| Formula | Space group | System | Theory | Remark | Result |
|---|---|---|---|---|---|
| amorphous ternary oxide containing indium and zinc in a mole ratio of 2 to 1 | - | O atom (neighbours Zn at 2.00 Å (which has 4 O), Zn at 2.02 Å (5 O), In at 2.11 Å (6 O), In at 2.19 Å (6 O)), defect-free, quenched sample 1, 1 eV broadening, energy scale calibrated to ZnO's measured peak | r²SCAN with half a core hole | not checked against measurements; a learned potential made the glass | O K-edge absorption intensity at the top of peak 1 of 3 (as a cross section) 0.88 Mb; σ_abs at O K-edge peak 2 of 3 0.88 Mb; O K-edge XAS peak height (absolute cross section, 3rd of 3 peaks) 0.97 Mb |
| bare (0001)-oriented Ru | - | band of the skeletal bend at C bonded to O and W (mixed with the skeletal bend at C bonded to O, two Ru and W; skeletal bend at W bonded to five C and four Ru; the lower in wavenumber of 2 such; 2 modes per cell) at the reacting site after the step W(CO)6 → W(CO)5* + CO*, 1.0 nm² cell | PBEsol | not checked against measurements; the product may have lower forms | infrared intensity per cell for polarization perpendicular to the surface 0.5 km/mol |
| bare non-crystalline Al2O3 | - | Cl atom (in BCl2; bonded to B, and to Al of the surface) of reacted BCl3 (split into BCl2 (on Al and O) and Cl (on Al)), coverage 0.90 per nm² | r²SCAN+rVV10 | one small patch, and a learned potential made the glass; other products may be lower | chlorine–boron bond length 2.07 angstrom; Cl–Al(surf) bond length 2.26 angstrom; height along the surface normal, measured from the adsorbate-free slab's topmost heavy atom 1.5 angstrom |
| CoSi | #198 | iodine interstitial, I takes a site of Si and pushes that atom out, under 1 bar of I2, if no compound forms | PBEsol on rescaled r²SCAN geometries | not checked against measurements; the small cell strains the interstitial, raising its energy | log10 of the iodine solubility (atoms per host atom) at 100 °C -155.5; log10 of the iodine solubility (atoms per host atom) at 400 °C -88.4; log10 of the iodine solubility (atoms per host atom) at 800 °C -57.3 |
| second transition state in the aqueous cleavage of the Ge-Ge bond of Ge(OGeH3)3-GeH3 (a cluster model of germanium under its native oxide) by HF | - | 3 further explicit waters, etchant at 1 mol/L, associative path; at this point: Ge-Ge breaks | ωB97M-V/SMD//B3LYP-D4 | - | Wiberg bond order between the central Ge and the leaving Ge 0.13; IAO charge on the central Ge atom 1.75 e; IAO partial charge of the leaving germanium atom -0.37 e |
| interstitial hydrogen close to the interface of o-Hf0.5Zr0.5O2(100) with amorphous SiO2 | - | 6.2 Å into the orthorhombic Hf0.5Zr0.5O2 from interface 2, bonded to 1 O at charge +1, bonded to 1 Hf + 1 Zr at charge -1 | TASK | one site in one model; shallow levels aren't counted; its depth differs with its charge | thermodynamically stable charge state at E_F = E_VBM of orthorhombic Hf0.5Zr0.5O2 1 e; thermodynamically stable charge state at E_F = E_CBM of orthorhombic Hf0.5Zr0.5O2 -1 e |
| ZrSi2 | #63 | isolated 3.96 nm thick (010) slab, 26 atomic layers, both faces Si-terminated and cut 2.14 Å above the next Zr layer, 300 K, current along [001], by projection on atomic spheres | r²SCAN | - | layer-resolved ballistic conductance fraction (layer 13 from the top, Si plane) 1.0 % |
| w-BeO | - | stress-free, lowest unconstrained path found for polarization reversal in 48 formula units | r²SCAN+rVV10 | not checked against measurements | energy barrier for polarization reversal 62.3 meV per formula unit |
| hydroxylated (-111) surface of monoclinic HfO2 with 2.3 terminal OH/nm² and 2.3 bridging OH/nm² | - | band of the skeletal bend at S bonded to C and three O (mixed with the bend of OH bonded to two Hf; the higher in wavenumber of 2 such; 4 modes per cell) at the reacting site after the step OH* + MeSO3H → O3SMe* + H2O, 1.3 nm² cell | PBEsol | not checked against measurements; the product may have lower forms | infrared intensity per cell for polarization perpendicular to the surface 53 km/mol |
| solid Li(C12H25Si2)(tmeda) (C12H25Si2 has SMILES C[Si](C)(C)C1=C[C-]([Si](C)(C)C)CCC1) | - | molecular crystal, space group Pna21, 4 formula units per primitive cell, an ordered model of a disordered crystal | r²SCAN-D4//rev-vdW-DF2 | the same calculation in rev-vdW-DF2 missed its lab check on differences between like compounds | static energy of sublimation ΔE_sub, phonons and molecular vibrations excluded 111.8 kJ/mol; ΔH_sub(298 K) estimated as ΔE_static − 2RT 106.8 kJ/mol; ΔE_disp (D4 part of the static sublimation energy) 77.4 kJ/mol |
| vitreous TiSi2O6 | - | one CO molecule, at one cell's bottleneck, in a ring of 3 Ti, 4 Si and 7 O atoms, centred 1.93 Å from the nearest atom of the undisturbed glass, closest contact C to O 2.40 Å, at the transition state | r²SCAN+rVV10 | a learned potential made the glass | QTAIM charge of the molecule -0.02 e; bond length of the molecule 1.138 angstrom; Δr_max of the host atoms 0.47 angstrom; glass strain energy 0.43 eV |
| Zn and Ti co-doped wurtzite AlN (8.33% and 8.33% of cation sites, respectively) | - | (0001) film at 0% biaxial strain, one quasi-random Al40Zn4Ti4N48 cell, uniform polarization reversal through the layered hexagonal structure | r²SCAN+rVV10 | - | mean displacement of the anion sublattice relative to the cation sublattice 1.159 angstrom; average effective charge carried by an anion during switching -2.99 e |
| (CH3)3CNH2* → (CH3)3CNH* + H* on Mo(110) already carrying 5.3 × 10¹⁴ Br adatoms/cm² | - | 1.12 nm² cell | r²SCAN+rVV10//rev-vdW-DF2 | the same calculation in rev-vdW-DF2 missed its lab check on clean surfaces' barriers; the layer rearranges into a higher form than its reference, and a lower one may exist; any barrier to entering the layer is left out | transition-state level on the energy profile, with the gas-phase reactant as zero 0.02 eV |
| Si(110) with a monolayer of H (one on each outermost Si atom) | - | etch step (*Si)Si(OH)3 + H2O(g) → *SiH + Si(OH)4(g) (H2O breaking the last Si-Si back bond; once the site has reacted with 2 H2O), 1.25 nm² cell | transition-state theory on HSE06-D3(BJ)//r²SCAN+rVV10 with a ωB97M-V cluster correction | r2SCAN+rVV10 missed its lab check on barriers | base-10 logarithm of the reaction rate in s⁻¹ per unoccupied site, starting from the gaseous reactant at 1 Torr and 25 °C -11.8; base-10 logarithm of the reaction rate in s⁻¹ per unoccupied site, starting from the gaseous reactant at 1 Torr and 250 °C -6.1; base-10 logarithm of the reaction rate in s⁻¹ per unoccupied site, starting from the gaseous reactant at 1 Torr and 600 °C -3.0; log10 of the rate constant in s⁻¹ for passage from the adsorbed state through the TS at 25 °C -8.1; log10 of the rate constant in s⁻¹ for passage from the adsorbed state through the TS at 250 °C 0.4; log10 of the rate constant in s⁻¹ for passage from the adsorbed state through the TS at 600 °C 4.8 |
| adsorbate-free Cu (111) facet | - | C atom (bonded to O and 2 Co; one of 2 alike) of intact adsorbed Co2(CO)8, coverage 1.14 per nm² | r²SCAN+rVV10 | at best metastable, as a reacted form is lower | carbon–oxygen bond length 1.17 angstrom; shortest C–Co bond length 1.93 angstrom; largest bond length d(C–Co) 1.98 angstrom; height along the surface normal, measured from the adsorbate-free slab's topmost heavy atom 2.6 angstrom |
| bare rutile TiO2(110) | - | reaction SiH3(NiPr2) → SiH3* + NiPr2* (dissociative adsorption), 1.15 nm² cell | RPBE//r²SCAN+rVV10 | not checked against measurements; sensitive to the slab's thickness | pre-reaction adsorption energy, negative when bound 0.31 eV; reaction energy with the separated reactants as the zero of energy, to the product 0.47 eV; reaction energy ΔE, separated reactants → product, at the most favorable site found 0.26 eV |
| α-cristobalite SiO2(101) with 4.9 single Si-OH groups per nm² | - | reaction O-Ni(C5H5)* + H2S → O-Ni(SH)* + CpH (co-reactant's ligand exchange; following O-H* + NiCp2 → O-Ni(C5H5)* + CpH; the grafted Ni is bonded to one O of the surface), 1.63 nm² cell | transition-state theory on r²SCAN+rVV10 | this method missed its lab check on barriers; a spin crossing wasn't calculated; the products lie above the transition state | common logarithm of the rate constant in s⁻¹ for the adsorbed reactant to cross the barrier at 300 °C 5.0; common logarithm of the rate constant in s⁻¹ for the adsorbed reactant to cross the barrier at 400 °C 6.1 |
| 4H-SiC (P63mc) with V on 1.56% of the Si sites (7.6×10²⁰ cm⁻³) | - | periodic array of neutral dopants, site beside 4 C (quasi-cubic), at the undoped r2SCAN lattice, site symmetry m, no spin-orbit coupling | TASK on r²SCAN geometries | not checked against measurements; another form is close in energy, and other methods may prefer it | computed centre of the second-lowest majority-spin V d defect level in the gap relative to the valence-band edge 1.91 eV; computed bottom of the second-lowest majority-spin V d level in the gap (above the valence band edge) 1.88 eV; computed top of the second-lowest majority-spin V d level in the gap (above the valence band edge) 1.94 eV; filling of the second majority-spin V d level in the gap, counted from the bottom 0.0 %; share on V of the second-lowest majority-spin V d level in the gap 85 % |
| the reaction Si2H6* + I* → SiH3SiH2* + HI* on Si-terminated TiSi(210) (axes b < c < a) | - | - | optB88-vdW//rev-vdW-DF2 | the same calculation in rev-vdW-DF2 missed its lab check; an adsorbate has partly split; only an estimate, as no saddle converged | E_TS − E_IS, with the reactants adsorbed separately as the initial state 1.46 eV |
| Ni(tmeda)Cl2(ads) + AlI3(ads) → Ni(tmeda)Cl(ads) + AlClI3(ads) on NiAl(100) with Al termination | - | tmeda: tetramethylethylenediamine | harmonic transition-state theory on r²SCAN+rVV10//rev-vdW-DF2 | the same calculation in rev-vdW-DF2 missed its lab check on barriers; the barrier may be far too high, as the path may not begin at the reactant's lowest pose; only an estimate, as no saddle converged; further bonds break past the saddle | base-10 logarithm of the per-site forward rate constant in s⁻¹ at 200 °C and unit coverages 8.3; base-10 logarithm of the per-site forward rate constant in s⁻¹ at 300 °C and unit coverages 9.2; base-10 logarithm of the per-site forward rate constant in s⁻¹ at 400 °C and unit coverages 9.8 |
| Sn-substituted GaN (P63mc, N-site dopant fraction 2.78%, dopant concentration 1.2×10²¹ cm⁻³) | - | periodic array of neutral dopants, at the undoped r2SCAN lattice, site symmetry 3m | r²SCAN | not checked against measurements | mean bond distance between the tin atom and its first neighbours 2.350 angstrom; minimum nearest-neighbor bond length d_min of Sn 2.337 angstrom; longest first-neighbour distance around the tin atom 2.354 angstrom; magnitude of the Sn off-centring from the lattice site 0.12 angstrom; net magnetisation per impurity atom 0.80 μB; average first-shell distance around the replaced atom in the undoped lattice 1.948 angstrom |
| an O dangling bond (backed by three Hf) near the interface of amorphous HfO2 on monolayer WS2 | - | 1.8 Å into the amorphous HfO2 from interface 1, total charge 0, reaction: O-H + H′2 → O-H′ + HH′ | HISS + transition-state theory with a kT/h prefactor | one path at one site in one model; an end point may not be fully relaxed; more than one step, with one saddle converged; not checked against measurements | common logarithm of the zero-point-corrected back-reaction rate in s⁻¹ at 125 °C -0.9; common logarithm of the zero-point-corrected back-reaction rate in s⁻¹ at 400 °C 5.0 |
| amorphous Ga-Zn oxide (Ga:Zn = 5:1) | - | Ga atom (bonded to 5 O at 1.80 to 2.29 Å), defect-free, quenched sample 3 | r²SCAN with semicore states | such values missed their lab check; a learned potential made the glass | ⁷¹Ga quadrupole coupling constant (C_Q) 29.6 MHz |
| amorphous ternary oxide containing indium and gallium in a mole ratio of 2 to 1 | - | O atom (bonded to 3 In; 3.09 Å from the defect) at an O vacancy (charge +2; the missing O was bonded to 1 In and 2 Ga; nearest metals Ga at 2.6 Å, In at 2.7 Å, In at 2.9 Å, Ga at 2.9 Å and Ga at 3.5 Å) | HSE06 on r²SCAN geometries | such values missed their lab check; a learned potential made the glass; includes a lasting rearrangement of the glass | ¹⁷O C_Q 5.32 MHz |